First-principles data

With LC-ωPBE-D3(BJ)/SMD//B3LYP-D4 with no outer waters, we obtain for the aqueous conversion of [Zn(CH2N5)2(OH)(H2O)]⁻ (distorted tetrahedral, singlet, ligand bound by 2 ring N) to [Zn(CH2N5)2(OH)]⁻ (trigonal planar, singlet, ligand bound by 2 ring N) (balanced by liquid water; ligand, in any protonation state: 5-aminotetrazolate) (remark: not checked against measurements) a standard Gibbs energy change at 25 °C of 13.1 kJ/mol.